We ran r2SCAN on B and Mn on each other's sites in MnB (space group Cmcm) (charge: 0) (remark: ends as another defect, in which an exchanged atom lies far from the site that it was given) and found that its site-exchange energy for two neighboring atoms is 6.16 eV.
When F on O's site in InGaO3 (space group R-3) is calculated with r2SCAN with HSE06 band edges, the (+/0) thermodynamic transition level above the valence band edge is 3.40 eV and the (+/0) thermodynamic transition level below the conduction band edge is 0.02 eV.
When N at the O position in strontium peroxide (SrO2) (space group Pnma) (Wyckoff position 4c at (0.37, 0.25, 0.57)) is calculated with r2SCAN with HSE06 band edges, the ZPL (h⁺ capture at q = -1) is 3.21 eV, the E_rel (h⁺ capture at q = -1) is 1.82 eV, the average phonon energy for hole capture in charge state -1 is 61 meV, the classical hole capture barrier from the configuration coordinate diagram (initial charge -1) is 0.26 eV, the PL band maximum ħω_max for radiative capture of a VBM hole in charge state -1 is 1.39 eV and the photoluminescence linewidth at 300 K for recombination of a valence-band hole with the defect in charge state -1 is 0.86 eV.
We ran r2SCAN with HSE06 band edges on Tm at the Ca position in Ca2ZnN2 (calcium zinc nitride) (space group I4/mmm) (in the growth limit that most favours this defect) (remark: further charges may be stable) and found that its energy of formation for net charge +1 with the electron chemical potential at the VBM is -0.47 eV and its energy of formation for net charge 0 with the electron chemical potential at the VBM is 1.00 eV.
We ran r2SCAN with HSE06 band edges on a Sr monovacancy in SrMg2N2 (strontium magnesium nitride) (space group P-3m1) (remark: further charges may be stable) and found that its number of unpaired electrons in the -1 charge state is 1 and its number of unpaired electrons in the -2 charge state is 0.00.
We ran r2SCAN on the (010) surface of P2O5 (space group Fdd2) (ending in O over P) and found that its displacement of surface oxygen atoms away from the middle of the slab is -0.06 angstrom.
We ran r2SCAN on N at the O position complexed with Ta at the Zr position in baddeleyite (zirconia) (remark: N_O–Ta_Zr(+6) may not be converged) and found that its (6+/5+) thermodynamic transition level above the valence band edge is -0.23 eV.
We ran HSE06 on Ca at the Al position complexed with Zr at the Al position in 2H-aluminum nitride and found that its binding energy of the complex (EF at the VBM, positive = bound) is -0.11 eV, its binding energy of the complex (EF at midgap, positive = bound) is 0.61 eV, its binding energy of the complex (EF at the CBM, positive = bound) is -0.24 eV and its binding energy of the complex (neutral defects, positive = bound) is 4.18 eV.
When Si at the Hf position complexed with a Hf monovacancy in ordered Hf0.5Zr0.5O2 (space group Pc) (modeled as an ordered alloy) is calculated with HSE06 (remark: the host may rearrange around Si_Hf–v_Hf(0); v_Hf(0) can rearrange into a lower defect; the host may rearrange around v_Hf(0); v_Hf can rearrange into a lower defect), the binding energy of the complex ((Si_Hf–V_Hf)⁰ from Si_Hf⁰ + V_Hf⁰, positive = bound) is 1.26 eV.
When the F self-interstitial in PbFCl-type NdSF (in the growth limit that most favours this defect) is calculated with r2SCAN with HSE06 band edges, the E_form (EF at midgap) is 2.24 eV.
We ran r2SCAN on the (112) face of ScCo2CP (space group Cmcm) (top layer Co, then P) and found that its work function Φ is 4.37 eV.
We ran r2SCAN+U on the (001) face of Magnéli phase trivanadium pentoxide (space group P2/c) (top layer 2 O, then 2 O and 2 V, from the bulk band edges) and found that its ionization potential is 5.56 eV.
When an O monovacancy complexed with H in an interstitial position in cuprite cuprous oxide is calculated with HSE06 (remark: shallow levels aren't counted), the most negative stable charge state is -1 e.
When N at the O position in SrAgAsO4 (space group Cmcm) (at (0, 0.25, 0.56), Wyckoff 8f, μi from equilibrium with the crystal's decomposition phases) is calculated with r2SCAN with HSE06 band edges, the energy of formation for net charge +1 with the electron chemical potential at the VBM is 3.54 eV, the energy of formation for net charge 0 with the electron chemical potential at the VBM is 4.35 eV and the energy of formation for net charge -1 with the electron chemical potential at the VBM is 5.95 eV.
When the (010) face of cesium dinitramide (CsN3O4) (space group Pca21) (top layer Cs, then O, O and N) is calculated with r2SCAN, the displacement of surface cesium atoms away from the middle of the slab is -0.30 angstrom.
We ran r2SCAN on the (100) surface of ZrFe4P2 (space group P42/mnm) (ending in P over Fe) and found that its specific surface energy is 1.98 J/m².